r2SCAN meta-GGA predicts that the (100) surface of La2NBi (P4/nmm) (7.2 Å film) has a WF of 2.86 eV. r2SCAN meta-GGA predicts that a neutral Zn vacancy (next to 4 Nb and 8 Zn) in ZrNbZn6 (P4/mmm) (32-atom cell) has a density of states N(E) averaged over approximately EF ± 0.4 eV of 0.548 states/eV per atom. DFT (PBEsol) predicts that a neutral O vacancy in Lu2O2S (P-3m1) (30-atom cell, from the pure elements) has a formation energy of 6.34 eV. r2SCAN meta-GGA predicts that the (11-20) surface plane of Y2ScAlO6 (R-3) (10.9 Å film) has an ionization potential (IP) of 6.22 eV. DFT (PBEsol) gives gallium substituting for silicon (Ga_{Si}) (site 2 of 2) in ordered Sn0.25Si0.25Ge0.5 (P-4m2) (1 in 6) a calculated HOMO-LUMO gap of 0.000 eV. SCAN+rVV10 gives the (11-20) surface of Al4PAs3 (P3m1) (9.9 Å film) (remark: doubtful: it includes the strain energy of another functional's geometry) a surface energy γ of 0.92 J/m^2. DFT (PBEsol) predicts that the (110) surface plane of Ni3AsS (Pmc2_1) (9.5 Å film) has a density of states N(E) averaged over approximately EF ± 0.2 eV of 0.757 states/eV per atom. SCAN+rVV10 predicts that arsenic substituting for nitrogen (As_{N}) in Hf2InN (R-3m) (1 in 7) (remark: doubtful: it includes the strain energy of another functional's geometry) has a ΔE_sub of 3.88 eV. MACE-MPA-0 (machine-learned potential) gives ScInGa2O6 (Imm2) a bulk modulus K of 165 GPa. r2SCAN meta-GGA gives niobium substituting for vanadium (Nb_{V}) in VMoPtNi (Pmmm) (1 in 8) a unit-cell edge length a of 3.633 angstrom, a b-axis lattice constant of 3.774 angstrom, a unit cell dimension c of 3.963 angstrom, an average bond length at the dopant site (12 nearest neighbors) of 2.723 angstrom and a per-atom volume change ΔV/V0 of 1.139 %. DFT (PBEsol) predicts that Ta4MnNb5Ni2 (C2/m) has an E_form of 0.04 eV atom⁻¹. SevenNet-l3i5 (machine-learned potential) gives the (100) surface plane of dimolybdenum nitride (Pmmn) (7.2 Å film) a surface energy γ of 2.08 J/m^2. HSE06 hybrid DFT gives the (100) surface plane of LaCoIrGe2 (I-4m2) (4.1 Å film) (remark: doubtful: it includes the strain energy of another functional's geometry) a surface energy γ of 1.52 J/m^2. vdW-DF-cx gives the (100) surface plane of D022 VPt3 (I4/mmm) (7.7 Å film) a calculated band gap Eg of 0.00 eV. optPBE-vdW predicts that the (010) surface of MgCu2SiSe3Te (Cm) (16.3 Å film) has an ionization potential (IP) of 5.56 eV. r2SCAN meta-GGA gives a neutral vacancy on the tin sublattice (V_{Sn}) (site 1 of 3) in In2Sn3S7 (P2_1/m) (48-atom cell) an average outward displacement of the defect's nearest neighbors of 0.079 angstrom and a maximum atomic displacement in the host lattice of 0.982 angstrom. EAM (force field) predicts that TaMo8 (I4/mmm) has a lowest zone-center optical phonon frequency (negative if imaginary) of 112.5 1/cm. DFT (PBEsol) gives the (100) surface plane of HfSnSe2Te2 (C2/m) (6.2 Å film) (remark: doubtful) a WF of 5.49 eV. TM predicts that silver substituting for magnesium (Ag_{Mg}) in MgAl2GeO6 (C2/c) (1 in 4) has a net magnetic moment of the simulation cell (spin only) of 1 μ_B and a maximum local spin moment of 0.435 μ_B. rVV10 gives RuCuZn2 (Fm-3m) a density of states N(E) averaged over approximately EF ± 0.2 eV of 0.307 states/eV per atom and an average electron speed at the Fermi level of 6.068 10⁵ m/s. r2SCAN meta-GGA predicts that Si substituting for Al in Ti2AlN (P63/mmc) (12.5% Si) has a density of states N(E) averaged over approximately EF ± 0.4 eV of 0.418 states/eV per atom. PET-MAD-S 1.6 (machine-learned potential) gives the (10-10) surface plane of Zr6SiSb2 (P-62m) (6.5 Å film) a surface energy γ of 1.53 J/m^2. HSE06 hybrid DFT predicts that the (10-10) surface of WRu5 (P-62m) (12.2 Å film) (remark: doubtful: it includes the strain energy of another functional's geometry) has a surface energy γ of 3.57 J/m^2. DFT (PBEsol) gives Cu3Au2Sn (C2) an E_form of -0.03 eV atom⁻¹. MACE-MPA-0 (machine-learned potential) gives aluminum substituting for germanium (Al_{Ge}) (site 4 of 5) in SnGe5Te6 (Cm) (1 in 15) a ΔE_sub of -0.15 eV. WC gives Ti3NbMn4 (Pmmm) (remark: doubtful: it includes the strain energy of another functional's geometry) an E_form of -0.27 eV atom⁻¹. DFT-LDA gives As substituting for Te (next to 4 Cd) in Cd4HgZnTe6 (R3) (1 in 12) a calculated largest energy gap near the Fermi level of 0.246 eV and a calculated HOMO-LUMO gap of 0.000 eV. PBEsol+SOC gives CrIr3 (P6_3/mmc) a total magnetic moment per atom of 0.16 μB/atom. HSE06 hybrid DFT gives the (11-20) surface of WTi2VC4 (R3m) (7.5 Å film) a density of states N(E) averaged over approximately EF ± 0.2 eV of 0.243 states/eV per atom. r2SCAN meta-GGA predicts that a neutral H interstitial in Zr2Ta2WC5 (C2/m) (30-atom cell, from the pure elements) has a formation energy of 1.86 eV. r²SCANh gives copper zinc tin sulfide (I-42m) a calculated largest energy gap near the Fermi level of 1.079 eV and a calculated HOMO-LUMO gap of 1.079 eV. HSE06 hybrid DFT predicts that ordered SrPtGa0.5Al0.5 (Ibam) has a calculated band gap Eg of 0.00 eV.